crystal  method  remark  result  measured
Fm-3m Ag(110) on Cmcm CaPtO3(110)  r²SCAN+rVV10 with HSE06 band edges  this method failed a lab check: a barrier's change between two metals on one substrate  Schottky barrier to the conduction band 2.17 eV; Schottky barrier to the valence band 0.938 eV  -
Pt(110)/ZrSe3 monolayer  r²SCAN+rVV10 with HSE06 band edges  the sheet didn't stay whole; this method failed a lab check: a barrier's change between two contacts, against spectra  Schottky barrier to the conduction band 0.342 eV; Schottky barrier to the valence band 0.881 eV  -
C15 YRh2(111) on rocksaline MgMoN2(0001)  r²SCAN+rVV10 with HSE06 band edges  this method failed a lab check: a barrier's change between two metals on one substrate  Schottky barrier to the conduction band 1.05 eV; Schottky barrier to the valence band 0.225 eV  -
orthorhombic AuSn4(110) on hexagonal CuI(10-10)  r²SCAN+rVV10 with HSE06 band edges  this method failed a lab check: a barrier's change between two metals on one substrate  Schottky barrier to the conduction band 1.83 eV; Schottky barrier to the valence band 0.766 eV  -
fcc Cu(100) on tetragonal BaO2(001)  r²SCAN+rVV10 with HSE06 band edges  this method failed a lab check: a barrier's change between two metals on one substrate  Schottky barrier to the conduction band 2.30 eV; Schottky barrier to the valence band 1.56 eV  -
fcc Cu(111) on orthorhombic YCuS2(001)  r²SCAN+rVV10 with HSE06 band edges  this method failed a lab check: a barrier's change between two metals on one substrate  Schottky barrier to the conduction band 0.538 eV; Schottky barrier to the valence band 2.11 eV  -
monoclinic Ta6S(10-1) on tetragonal Ba2OTe(001)  r²SCAN+rVV10 with HSE06 band edges  this method failed a lab check: a barrier's change between two metals on one substrate  Schottky barrier to the conduction band 0.316 eV; Schottky barrier to the valence band 2.10 eV  -
hexagonal MnAs(10-10) on tetragonal CdZnTe2(100) [zincblende (110)]  r²SCAN+rVV10 with HSE06 band edges  this method failed a lab check: a barrier's change between two metals on one substrate  Schottky barrier to the conduction band 0.751 eV; Schottky barrier to the valence band 0.778 eV  -
TaN(10-10) (P-62m) on β-Mg2V2O7(001)  r²SCAN+rVV10 with HSE06 band edges  this method failed a lab check: a barrier's change between two metals on one substrate  Schottky barrier to the conduction band 0.484 eV; Schottky barrier to the valence band 3.74 eV  -
Pd(111) on SiO2(0001) (quartz structure)  r²SCAN+rVV10 with HSE06 band edges  -  Schottky barrier to the conduction band 2.97 eV  Pd on SiO2 (amorphous): Schottky barrier for electrons = 4.2 eV (film)
Pm-3m MgAu(100) on P4/nmm PbBrF(001)  r²SCAN+rVV10 with HSE06 band edges  this method failed a lab check: a barrier's change between two metals on one substrate  Schottky barrier to the conduction band 0.0885 eV; Schottky barrier to the valence band 3.17 eV  -
hexagonal Mg(0001) on rhombohedral LaAlO3(10-14), fit 3  r²SCAN+rVV10 with HSE06 band edges  this method failed a lab check: a barrier's change between two metals on one substrate  Schottky barrier to the conduction band 0.914 eV; Schottky barrier to the valence band 4.33 eV  -